{"compound": "4H-carborundum", "system": "aluminum substituting for carbon, 4H phase, 1×10²⁰ cm⁻³ defects on C h sites, charge state -1, without free-carrier scattering", "method": "HSE06 (partly with r2SCAN force constants) + T-matrix and Boltzmann transport", "remark": "the same calculation in r2SCAN missed its lab check on dopants that give free carriers; the defect's scattering is probably a little low; from a small supercell, whose images affect the defect strongly", "lattice thermal conductivity at 300 K (perpendicular to c) [W/(m K)]": 222, "lattice thermal conductivity at 300 K (along c) [W/(m K)]": 201}
{"compound": "α-aluminium oxide", "system": "phosphorus substituting for oxygen, direction-averaged, defect charge -1, carrier-phonon scattering not included", "method": "PBEsol (partly with r2SCAN force constants) + T-matrix and Boltzmann transport", "remark": "the same calculation in r2SCAN missed its lab check on dopants that give free carriers; the defect's scattering is probably a little low", "lattice thermal conductivity at 300 K (1e17 defects/cm³) [W/(m K)]": 36.4, "lattice thermal conductivity at 300 K (1e18 defects/cm³) [W/(m K)]": 36.3, "lattice thermal conductivity at 300 K (1e19 defects/cm³) [W/(m K)]": 34.9, "lattice thermal conductivity at 300 K (1e20 defects/cm³) [W/(m K)]": 27.1, "lattice thermal conductivity at 300 K (1e21 defects/cm³) [W/(m K)]": 13.9}
{"compound": "IGZO", "space_group": "R3m", "system": "arsenic substituting for zinc, modeled as ordered, 1 x 10^20 defects per cm^3 of charge +1, ignoring phonon scattering by free carriers, mean over all directions", "method": "r2SCAN + T-matrix and Boltzmann transport", "remark": "this method missed its lab check on dopants that give free carriers; the defect's scattering is probably a little low; the real, disordered material conducts heat much less well", "lattice thermal conductivity at 300 K (free paths limited by boundaries to 20 nm) [W/(m K)]": 4.66, "lattice thermal conductivity at 300 K (free paths limited by boundaries to 100 nm) [W/(m K)]": 7.33, "lattice thermal conductivity at 300 K (free paths limited by boundaries to 1000 nm) [W/(m K)]": 11.7}
{"compound": "wurtzite aluminium nitride", "space_group": "P63mc", "system": "molybdenum interstitial defect, charge state 0, defect concentration 1×10²⁰ cm⁻³, orientational average", "method": "r2SCAN + T-matrix and Boltzmann transport", "remark": "this method missed its lab check", "lattice thermal conductivity at 300 K (free paths limited by boundaries to 20 nm) [W/(m K)]": 24.1, "lattice thermal conductivity at 300 K (free paths limited by boundaries to 100 nm) [W/(m K)]": 45.2, "lattice thermal conductivity at 300 K (free paths limited by boundaries to 1000 nm) [W/(m K)]": 73.7}
{"compound": "alpha-gallium mononitride", "system": "barium substituting for gallium, defect charge -1, conc. 1E20 cm-3, w/o free-carrier scattering, directional avg.", "method": "PBEsol (partly with r2SCAN force constants) + T-matrix and Boltzmann transport", "remark": "the same calculation in r2SCAN missed its lab check on dopants that give free carriers; the defect's scattering is probably a little low; from a small supercell, whose images affect the defect strongly", "lattice thermal conductivity at 300 K (with only the defect's force-constant change) [W/(m K)]": 90.2}
{"compound": "zinc-blende boron nitride", "system": "carbon substituting for nitrogen, 1×10²⁰ cm⁻³ of defects in the -1 charge state, neglecting phonon-carrier scattering", "method": "r2SCAN + T-matrix and Boltzmann transport", "remark": "this method missed its lab check on dopants that give free carriers; the defect's scattering is probably a little low", "lattice thermal conductivity at 300 K (with only the defect's force-constant change) [W/(m K)]": 796}
{"compound": "zinc-blende GeSi", "system": "manganese substituting for silicon, ordered configuration, charge state 0, spin S = 3/2, n_def = 1 × 10²⁰ cm⁻³", "method": "HSE06 (partly with r2SCAN force constants) + T-matrix and Boltzmann transport", "remark": "the same calculation in r2SCAN missed its lab check; leaves out scattering by the defect's spin or reorientation; rough, as its electronic state depends on the k-points; the real, disordered material conducts heat much less well", "lattice thermal conductivity at 300 K (free paths limited by boundaries to 20 nm) [W/(m K)]": 6.99, "lattice thermal conductivity at 300 K (free paths limited by boundaries to 100 nm) [W/(m K)]": 12.5, "lattice thermal conductivity at 300 K (free paths limited by boundaries to 1000 nm) [W/(m K)]": 18.6}
{"compound": "zinc-blende gallium monoarsenide", "space_group": "F-43m", "system": "hydrogen substituting for arsenic, neutral, off-site H, vacancy–interstitial-like, defect concentration 1×10²⁰ cm⁻³", "method": "HSE06 (partly with r2SCAN force constants) + T-matrix and Boltzmann transport", "remark": "the same calculation in r2SCAN missed its lab check; from a small supercell, whose images affect the defect strongly; rough, as an atom is too loosely held to be harmonic", "lattice thermal conductivity at 300 K (with only the defect's mass change) [W/(m K)]": 37.5, "lattice thermal conductivity at 300 K (with only the defect's force-constant change) [W/(m K)]": 12.9}
{"compound": "cubic diamond (carbon)", "system": "substitutional platinum impurity, q = +2, no scattering by free electrons or holes", "method": "r2SCAN + T-matrix and Boltzmann transport", "remark": "this method missed its lab check on dopants that give free carriers", "lattice thermal conductivity at 300 K (1e17 defects/cm³) [W/(m K)]": 2310, "lattice thermal conductivity at 300 K (1e18 defects/cm³) [W/(m K)]": 2150, "lattice thermal conductivity at 300 K (1e19 defects/cm³) [W/(m K)]": 1480, "lattice thermal conductivity at 300 K (1e20 defects/cm³) [W/(m K)]": 477, "lattice thermal conductivity at 300 K (1e21 defects/cm³) [W/(m K)]": 91.2}
{"compound": "wurtzite zinc monoxide", "space_group": "P63mc", "system": "arsenic substituting for oxygen, neutral charge state, 1 unpaired electron, defect concentration 1 × 10²⁰ cm⁻³", "method": "HSE06 (partly with r2SCAN force constants) + T-matrix and Boltzmann transport", "remark": "the same calculation in r2SCAN missed its lab check; leaves out scattering by the defect's spin or reorientation", "lattice thermal conductivity at 300 K (perpendicular to c) [W/(m K)]": 23.5, "lattice thermal conductivity at 300 K (along c) [W/(m K)]": 27.8}